First-principles data

Q: What does harmonic transition-state theory on RPBE//rev-vdW-DF2 give for the reaction chain-C6* → CCCCC* + C* on Si-terminated MnP-type RhSi(011) (axes b < a < c) (chain-C6: a chain of bare carbon atoms)?
A: The log10 k_fwd (s⁻¹) at 200 °C is -9.2, the log10 k_fwd (s⁻¹) at 300 °C is -5.3, the log10 k_fwd (s⁻¹) at 400 °C is -2.5 and the log10 of the backward rate constant in site⁻¹ s⁻¹ at 300 °C and unit coverages is 5.2.

Q: What does PBEsol on r2SCAN geometries give for the (111) CTB in Si (Fd-3m, #227) (compressed by 3% perpendicular to the plane, with the work term for that constant stress included) (remark: not checked against measurements)?
A: The fault energy per unit area is 17.8 mJ/m².

Task: estimate the rev-vdW-DF2 result for Al(CH3)Cl2 adsorbed on Rh(211) (remark: this method missed its lab check; some starts fell apart, so it may be short-lived).
Answer: adsorption energy E_ads (negative = bound) -2.78 eV and energy of formation from Al(s), CH4(g), HCl(g) and H2(g) -4.31 eV

Q: What does HSE06 on r2SCAN geometries give for Hg substituting for Zn at the (111) coherent twin boundary in ZnSe (zinc selenide) (F-43m, #216) (ortho-twin, in the 0 charge state) (remark: not checked against measurements)?
A: The ΔE_seg (site adjacent to the fault plane, nearest position, negative = segregation favored) is -0.011 eV.

Task: estimate the transition-state theory on rev-vdW-DF2//r2SCAN+rVV10 result for the reaction OH* + AcOH → OAc* + H2O (AcOH = acetic acid) on TiN(111), with a full layer of O in the places of the next N, and H on one O in three (0.93 nm² cell, gas at 10 Pa) (remark: this method missed its lab check on sticking probabilities; a lower path may exist; the saddle may be that of another motion).
Answer: log10 of the net rate per site in s⁻¹ at 150 °C, for this reaction in the absence of competing ones -21.5, log10 of the net rate per site in s⁻¹ at 250 °C, for this reaction in the absence of competing ones -17.5, log10 of the net rate per site in s⁻¹ at 350 °C, for this reaction in the absence of competing ones -14.8 and log10 of the net rate per site in s⁻¹ at 450 °C, for this reaction in the absence of competing ones -12.9

Task: estimate the r²SCAN result for ZrN (zirconium nitride) (Fm-3m, #225) (shear plane (111), shear direction [11-2], remaining stresses zero).
Answer: separation of the zirconium–nitrogen neighbours most extended by the load when sheared to 17.5% strain 2.400 Å, separation of the zirconium–nitrogen neighbours most extended by the load when sheared to 21% strain 2.429 Å and separation of the zirconium–nitrogen neighbours most extended by the load when sheared to 24.5% strain 2.460 Å

Task: estimate the PBEsol on rescaled r2SCAN geometries result for an unsupported (001) film with a thickness of 0.59 nm, made of NbAs (niobium arsenide) (I41md, #109) (asymmetric slab of 4 atomic layers, ordered H adlayer (8.3 atoms/nm²) on the Nb-terminated top surface, 300 K, transport along the lower-conductivity in-plane <100> direction) (remark: not checked against measurements; functionals differ widely on its moments).
Answer: ballistic-limit G/W 2.98 G₀/nm, G_ballistic/A 0.395 ×10¹⁵ S/m², ballistic conductance per area normalized to the bulk value 7.27, conductivity relative to bulk at the same constant relaxation time 3.03 and ballistic conductance normalised by that of the bare film for the same transport direction 0.630

Q: What does PBEsol ΔSCF on r2SCAN+rVV10 geometries give for an N atom (bonded to 3 H, and to Ru of the surface) of intact adsorbed NH3 on adsorbate-free Ru(0001) (at a coverage of 0.99/nm²) (remark: not checked against measurements)?
A: The N 1s binding energy shift relative to N bonded to 3 H in gas-phase NH3, with the work function of the adsorbate-free surface added is -0.49 eV.